{"compound": "H₂O on the (101) surface of α-cristobalite SiO₂ carrying 4.9 Si–CH₃ groups per nm²", "system": "adsorbed without dissociation, 0.61/nm²", "method": "RPA+rSE@PBEsol//r2SCAN+rVV10", "remark": "not checked against measurements", "adsorption energy E_ads (negative = exothermic) [eV]": -0.38}
{"compound": "TiBr₄(ads) on a-Al₂O₃, OH site density 7.2 /nm²", "system": "adsorbed without dissociation, 0.90/nm²", "method": "rev-vdW-DF2//r2SCAN+rVV10", "remark": "not checked against measurements; partly dissociated, with a bond stretched by over 18%; one small patch, and a learned potential made the glass; the surface is metastable, as it has a lower form; a bond of the surface opens", "adsorption energy E_ads (negative = exothermic) [eV]": -1.32}
{"compound": "TaF₅ adsorbed on Si(100)-(2×1) with one OH and one H per dimer, all OH on the same side of the row", "system": "adsorbed without dissociation, 0.85/nm²", "method": "RPBE-D3//r2SCAN+rVV10", "remark": "not checked against measurements; counts from the monomer, though the vapour can be largely dimers", "adsorption energy E_ads (negative = exothermic) [eV]": -1.12}
{"compound": "Hf(NMe2)4 adsorbed on fluorinated wurtzite ZnO(10-10), with 11.9 F per nm²", "system": "adsorbed without dissociation, 0.50/nm²", "method": "ωB97M-V//r2SCAN+rVV10", "remark": "not checked against measurements; the surface is metastable, as it has a lower form; a bond of the surface opens", "adsorption energy E_ads (negative = exothermic) [eV]": -2.91}
{"compound": "BH2I adsorbed on Mo(321)", "method": "r2SCAN+rVV10//rev-vdW-DF2", "remark": "the same calculation in rev-vdW-DF2 missed its lab check", "E_ads (negative if bound) [eV]": -3.64, "E_f [BH₃(g)/HI(g)/H₂(g) reference] [eV]": -4.34}
{"compound": "SiMe3(OH) adsorbed on amorphous HfO2 with 6.7 OH per nm²", "system": "adsorbed without dissociation, 0.84/nm²", "method": "rev-vdW-DF2//r2SCAN+rVV10", "remark": "not checked against measurements; one small patch, and a learned potential made the glass", "adsorption energy E_ads (negative = exothermic) [eV]": -1.11}